Simulation summary

Formula; Symmetry; System; Theory; Remark; Result; experimental value
Cs2CuAuBr6; I4/mmm; -; DFT (PBEsol); doubtful; "orientationally averaged electronic relative permittivity εr,∞ 13.06; long-wavelength index of refraction (isotropic average) 3.614"; -
Ga5AlP6; P3m1; -; SG4; -; "orientationally averaged electronic relative permittivity εr,∞ 10.29; long-wavelength index of refraction (isotropic average) 3.208; optical birefringence (extraordinary minus ordinary) -0.016"; -
K2AlGaSe4; I-4, No. 82; -; r2SCAN meta-GGA; -; "orientationally averaged electronic relative permittivity εr,∞ 4.595; long-wavelength index of refraction (isotropic average) 2.144; optical birefringence (extraordinary minus ordinary) -0.072"; -
Li2CuGaF6; C2/m, No. 12; -; r2SCAN meta-GGA; -; "orientationally averaged electronic relative permittivity εr,∞ 2.271; long-wavelength index of refraction (isotropic average) 1.507"; -
BeCd4Se3Te2; Imm2, No. 44; -; r2SCAN meta-GGA; doubtful; "orientationally averaged electronic relative permittivity εr,∞ 6.883; long-wavelength index of refraction (isotropic average) 2.624"; -
CuAl3P2Se2; P-4m2; -; DFT (PBEsol); doubtful; "orientationally averaged electronic relative permittivity εr,∞ 8.300; direction-averaged lattice contribution to the thermal conductivity at 300 K 9.993 W/(m·K); phonon thermal conductivity perpendicular to the c-axis at 300 K 12.18 W/(m·K); lattice contribution to the c-axis thermal conductivity at 300 K 5.621 W/(m·K); directionally averaged lattice thermal conductivity at 300 K without isotope scattering 10.16 W/(m·K); long-wavelength index of refraction (isotropic average) 2.881"; -
Ag2PbSnS2Se2; C2, No. 5; -; r2SCAN meta-GGA; -; "orientationally averaged electronic relative permittivity εr,∞ 8.180; long-wavelength index of refraction (isotropic average) 2.860"; -
InGa4P5; R3m, No. 160; -; DFT (PBEsol); doubtful; "orientationally averaged electronic relative permittivity εr,∞ 10.88; long-wavelength index of refraction (isotropic average) 3.299"; -
MgSiAsP; I212121, No. 24; -; DFT (PBEsol); doubtful; "orientationally averaged electronic relative permittivity εr,∞ 9.549; long-wavelength index of refraction (isotropic average) 3.090"; -
Mg3ZnSi4As8; P1, No. 1; -; DFT (PBEsol); doubtful; "orientationally averaged electronic relative permittivity εr,∞ 10.82; long-wavelength index of refraction (isotropic average) 3.289"; -
Zn4Se3Te; Cm, No. 8; -; r2SCAN meta-GGA; -; "orientationally averaged electronic relative permittivity εr,∞ 6.707; long-wavelength index of refraction (isotropic average) 2.590"; -
orthorhombic silver aluminate; -; (001) biaxial strain, ε∥ = -3.6%, ε⊥ = 0; DFT (PBEsol); doubtful; "orientationally averaged electronic relative permittivity εr,∞ 4.587; long-wavelength index of refraction (isotropic average) 2.142"; -
InAl3P2As2; R3m; at 4 GPa; r2SCAN+D3(BJ); -; "orientationally averaged electronic relative permittivity εr,∞ 8.141; long-wavelength index of refraction (isotropic average) 2.853; optical birefringence (extraordinary minus ordinary) 0.028"; -
MgCdGe2P4; I-4, No. 82; lattice parameters set to MgCdSi2P4 values; DFT (PBEsol); doubtful; "orientationally averaged electronic relative permittivity εr,∞ 10.79; long-wavelength index of refraction (isotropic average) 3.285"; -
Rb4SeTe; R-3m, No. 166; under biaxial strain of -3.6% in the (11-20) plane; DFT-LDA; -; "orientationally averaged electronic relative permittivity εr,∞ 3.572; long-wavelength index of refraction (isotropic average) 1.890"; -
Mg3Nb2O8; R-3m; -; DFT-LDA; -; "orientationally averaged electronic relative permittivity εr,∞ 3.571; long-wavelength index of refraction (isotropic average) 1.890; optical birefringence (extraordinary minus ordinary) 0.040"; -
Ba4N2FI; R-3m, No. 166; lattice parameters set to Ba4N2FBr values; r2SCAN meta-GGA; doubtful; "orientationally averaged electronic relative permittivity εr,∞ 5.340; long-wavelength index of refraction (isotropic average) 2.311"; -
Ca2Sn3O8; C2/m, No. 12; under uniaxial strain of +2% in the [010] direction, other dimensions fixed; r2SCAN+D3(BJ); -; "orientationally averaged electronic relative permittivity εr,∞ 3.463; long-wavelength index of refraction (isotropic average) 1.861"; -
Ca6STeSe4; C2/m; -; SOGGA11; -; "orientationally averaged electronic relative permittivity εr,∞ 5.733; long-wavelength index of refraction (isotropic average) 2.394"; -
K3NaW2O8; P-3m1, No. 164; -; r2SCAN meta-GGA; -; "orientationally averaged electronic relative permittivity εr,∞ 2.586; long-wavelength index of refraction (isotropic average) 1.608; optical birefringence (extraordinary minus ordinary) 0.031"; -
LaAlSe2; Pmn21; -; DFT (PBEsol); doubtful; "orientationally averaged electronic relative permittivity εr,∞ 14.22; long-wavelength index of refraction (isotropic average) 3.771"; -
SrTiBr6; R-3m, No. 166; -; r2SCAN meta-GGA; -; "orientationally averaged electronic relative permittivity εr,∞ 3.103; long-wavelength index of refraction (isotropic average) 1.761"; -
cubic perovskite strontium metasilicate; -; P = 10 GPa; HLE16; -; "orientationally averaged electronic relative permittivity εr,∞ 3.540; long-wavelength index of refraction (isotropic average) 1.881; optical birefringence (extraordinary minus ordinary) 0.000"; SrSiO3 (monoclinic) at ambient pressure: refractive index = 1.637 (at 589 nm, larger of two listed indices)
CsRbKNaS2; Pmm2, No. 25; -; r2SCAN meta-GGA; -; "orientationally averaged electronic relative permittivity εr,∞ 3.365; long-wavelength index of refraction (isotropic average) 1.834"; -
CsKLi2Sn2S4; Cm, No. 8; -; r2SCAN+D3(BJ)-ATM; -; "orientationally averaged electronic relative permittivity εr,∞ 4.576; long-wavelength index of refraction (isotropic average) 2.139"; -
ilmenite-type NaNbO3; R-3; -; DFT (PBEsol); -; "orientationally averaged electronic relative permittivity εr,∞ 4.005; long-wavelength index of refraction (isotropic average) 2.001; optical birefringence (extraordinary minus ordinary) -0.419"; -
CaGa2TiO6; R3; -; r2SCAN+D3(BJ)-ATM; -; "orientationally averaged electronic relative permittivity εr,∞ 4.500; long-wavelength index of refraction (isotropic average) 2.121; optical birefringence (extraordinary minus ordinary) -0.077"; -
CsGaSe2; C2/c, No. 15; -; DFT (PBEsol); -; "orientationally averaged electronic relative permittivity εr,∞ 4.583; long-wavelength index of refraction (isotropic average) 2.141"; -
CuGeNO; Pmc21, No. 26; -; r2SCAN meta-GGA; -; "orientationally averaged electronic relative permittivity εr,∞ 5.137; long-wavelength index of refraction (isotropic average) 2.267"; -
MgCd2SeTe2; Imm2, No. 44; -; r2SCAN meta-GGA; -; "orientationally averaged electronic relative permittivity εr,∞ 6.287; long-wavelength index of refraction (isotropic average) 2.507"; -
BeZn4Se3Te2; Imm2; -; r2SCAN+D4; -; "orientationally averaged electronic relative permittivity εr,∞ 6.859; long-wavelength index of refraction (isotropic average) 2.619"; -
SrCaO2; P-4m2, No. 115; -; r2SCAN+D4; -; "orientationally averaged electronic relative permittivity εr,∞ 3.140; long-wavelength index of refraction (isotropic average) 1.772; optical birefringence (extraordinary minus ordinary) 0.004"; -